We ran r2SCAN+D3(BJ) on TiAs2O6Br2 (P-3) and found that its static ε_r is 15.
We ran DFT (r2SCAN) on RhPd (R-3m) and found that its lattice parameter along the a axis is 2.725 Å, its length of lattice vector c is 13.34 Å, its calculated density is 12.16 g/cc and its average nearest-neighbor distance is 2.723 Å.
We ran DFT (PBEsol) on TaNbNi2 (P4/mmm) and found that its θ_D^el is 299.5 K.
When Fe2Si (diiron silicide) (P-3m1) (under biaxial strain of +1% in the (0001) plane) is calculated with PBEsol+SOC, the magnetization M is 0.7 Bohr magnetons per atom.
We ran PET-MAD-S 1.6 (machine-learned potential) on Ga5PAs4 (I-4m2) (under biaxial strain of -0.8% in the (001) plane) and found that its volume is 22 Å3/atom.
When MgHgSn2As3P (P1) (under biaxial strain of +0.75% in the (001) plane) is calculated with DFT (PBEsol), the volume is 27 Å3/atom.
When LiNbO3-type ZnGeO3 (R3c) (+3.6% shear strain between [1-100] and [11-20]) is calculated with DFT (PBEsol), the calculated band gap is 1.6 eV.
We ran PET-MAD-S 1.6 (machine-learned potential) on ScGaF6 (R-3) and found that its ΔE_f is -3.6 eV per atom.